{"compound": "PbCs2B6O12", "space_group": "R-3, rhombohedral", "method": "r²SCAN+rVV10", "volume [Å^3/atom]": 13.4}
{"compound": "BaNH (301)", "space_group": "Ibam, orthorhombic", "method": "r²SCAN+rVV10", "specific surface energy [J m⁻²]": 0.45}